DFT results

1. Au_S point defect in suspended monolayer 2H-MoS2: dielectric-dependent range-separated hybrid r2SCAN (remark: such values missed their lab check) transition level above valence band (+1/0) 1.22 eV, transition level below conduction band (+1/0) 1.53 eV, transition level relative to the vacuum level (+1/0) -5.44 eV, transition level above valence band (0/-1) 2.17 eV, transition level below conduction band (0/-1) 0.59 eV, transition level relative to the vacuum level (0/-1) -4.49 eV
2. a shorted capacitor of wurtzite Al0.67Sc0.33N (0001) between Si-ended CoSi2(111) electrodes, 8 cation planes thick, ordered alloy with zigzag chains of the rarer cation, fluorite-type CoSi2 strained to fit the film, abrupt single-domain model, polarized from bottom to top, with one N moved from the film's outermost layer into the electrode at the bottom interface, one per 83 Å², neutral cell: RPBE on r2SCAN+rVV10 geometries (remark: not checked against measurements; an electrode reconstructed) energy to move that N into the electrode 2.55 eV
3. WF2Cl + Cl⁺ + 2e⁻ channel in the electron ionization of gas-phase WF2Cl2: B2GP-PLYP-D3(BJ)//ωB97X-D3(BJ) (remark: not checked against measurements) thermochemical threshold energy at 0 K 16.65 eV
4. lanthanum-doped wurtzite AlN (33.3% of cation sites), zero external stress, random alloy modelled by one Al32La16N48 SQS, no domain walls: DFT (LDA) (remark: the same calculation in r2SCAN+rVV10 missed its lab check) piezoelectric constant d33 11.9 pm/V, piezoelectric constant d31 -6.9 pm/V, piezoelectric constant d15 -22.6 pm/V, piezoelectric constant d33,f of a clamped film (along c) 5.74 pm/V
5. rutile phase of TiO2, (110) film strained 25% of the way to the lattice of IrO2, space group Cmm2, the ideal rutile cell's axes a ≤ b: DFT-PBEsol (remark: the same calculation in r2SCAN+rVV10 missed its lab check; functionals disagree on whether it's polar; the cell is polar, so this may be a frozen ferroelectric's response; r2SCAN+rVV10 missed a lab check of how strain shifts anatase's soft mode; undoped rutile TiO2 comes out much too soft) soft-mode frequency along a 114 cm-1, soft-mode frequency along b 114 cm-1, soft-mode frequency along c 129 cm-1, soft-mode share of the ionic permittivity along a 0.53, soft-mode share of the ionic permittivity along b 0.53, soft-mode share of the ionic permittivity along c 0.96
6. amorphous oxide with a metal composition of In:Ga:Zn = 4:2:3, O atom (bonded to 1 In and 2 Zn; to 1 In, 1 Ga and 2 Zn without the defect; 1.54 Å from the defect) at interstitial H (charge -1; as a hydroxyl; nearest metals Zn at 2.3 Å, Ga at 2.3 Å, Zn at 2.6 Å, Zn at 2.7 Å and In at 2.7 Å): DFT (r2SCAN) (remark: not checked against measurements; a learned potential made the glass; metals trap two of the electrons, and in HSE06 such forms are almost never as stable as charge +1; without the cell's charged background, about 0.2 eV higher per unit of positive charge; with the core hole its sign may differ) initial-state O 1s binding-energy shift (relative to its element's mean in the defect-free film) -0.48 eV, initial-state O 1s binding-energy shift (relative to the same atom without the defect) -0.84 eV
7. scandium and tantalum co-doped tetragonal-phase ZrO2 (P42/nmc), at 12.5% and 12.5% of cation sites, respectively, zero stress, one Zr24Sc4Ta4O64 special quasirandom structure (SQS): HSE06 on r2SCAN+rVV10 geometries (remark: not checked against measurements) computed band gap (counting any defect levels) 5.54 eV
8. CH3N_ad → CH3_ad + N_ad on TiN(100) (mixed N and Ti termination): r2SCAN+rVV10//rev-vdW-DF2 (remark: not checked against measurements) reaction energy (each species adsorbed separately) 1.12 eV
9. missing O atom with H added, near the boundary of amorphous HfO2 on amorphous In3GaZn2O8, at a depth of 0.5 Å in amorphous In3GaZn2O8 from interface 1: HISS (remark: one site in one model; a lower structure may be missing; the passivant doesn't stay bonded at the defect; not checked against measurements) binding energy (positive if bound) relative to a free H atom (charge +2 before and after) 2.37 eV, binding energy (positive if bound) relative to a free H atom (Fermi level at the VBM of amorphous In3GaZn2O8) 5.24 eV, binding energy (positive if bound) relative to a free H atom (Fermi level at mid-gap of amorphous In3GaZn2O8) 3.65 eV
10. a-InGaO (In:Ga = 2:1), In atom (bonded to 5 O; 2.77 Å from the defect) at an O vacancy holding two H (charge 0; as two H on metals; the missing O was bonded to 4 In; nearest metals In at 2.1 Å, In at 2.2 Å, In at 2.6 Å, In at 2.6 Å and In at 3.5 Å): DFT (r2SCAN) (remark: such values missed their lab check, which had only other elements; a learned potential made the glass) quadrupole coupling C_Q of ¹¹⁵In 199 MHz, field-gradient asymmetry η 0.50
11. conversion of aqueous [Mn(HO2)(H2O)5]⁺ and HO2⁻ into dissolved [Mn(HO2)2(H2O)4] plus H2O, ligand, in any protonation state: peroxide: ωB97M-V/C-PCM//B3LYP-D4 with no outer waters (remark: the same calculation in ωB97M-V/SMD missed its lab check) log10 of the binding constant at 25 °C 12.1
12. zircon-type hafnium orthosilicate, diffusion of interstitial Mg, path: the lowest for long-range travel along one line, charge +2: DFT (r2SCAN) (remark: not checked against measurements) migration barrier at a hydrostatic volume change of -1.5% 0.366 eV, migration barrier at a hydrostatic volume change of +1.5% 0.306 eV, migration barrier at -2% biaxial strain in the (001) plane 0.453 eV, migration barrier at +2% biaxial strain in the (001) plane 0.229 eV, migration barrier at -1% strain under uniaxial stress along [100] in the most favourable orientation 0.409 eV, migration barrier at +1% strain under uniaxial stress along [100] in the most favourable orientation 0.353 eV